Computed values

HSE12 run on Rb₄Li₂BiSb (Amm2, orthorhombic), +1.5% uniaxial deformation along [001] finished: computed Eg^dir = 1.400 eV, total energy per atom referenced to zero strain = 0.457 meV per atom, uniaxial stress σ (positive in tension) = 0.241 GPa